DFT results

Al_Ti in an amorphous-HfO2 stack between TiN(111) electrodes carrying 5.2×10¹⁴ additional O per cm², in the interfacial atomic layer of the electrode at interface 1, 3 N and 3 O nearest neighbours, areal density 8.6×10¹³ cm⁻²
functional: GGA-PBEsol
remark: one site in one model; not checked against measurements
formation enthalpy at the electrode's Fermi energy, relative to fcc Al and hcp Ti metals: 1.44 eV